DFT results

DFT (r2SCAN) run on quartz (SiO2) (space group P3_221, trigonal), B-Mg pair (BSi–MgSi), charge -1, C1 symmetry, local vibrational mode: the 2nd highest of 4 (remark: its lab check passed, but had no case like this) finished: Δω_harm (¹¹B→¹⁰B at defect B) = 37.5 1/cm